formula & symmetry & case & method & bulk elastic modulus [GPa] & expt. \\
\hline
antifluorite lithium sulphide & - & - & r2SCAN meta-GGA & 41 & bulk modulus 52 GPa \\
MgScSi6 & P4/mmm & on the lattice of MgScGa6 & PET-OMat-S (machine-learned potential) & 44 & - \\